Computed values

rVV10 gives CaPb2Cl6 in C2/m a bulk modulus K of 23 GPa. r2SCAN predicts that CdZn2Se3 in P3m1 (remark: without LO-TO splitting) has a highest optical phonon frequency at Γ of 228 cm-1.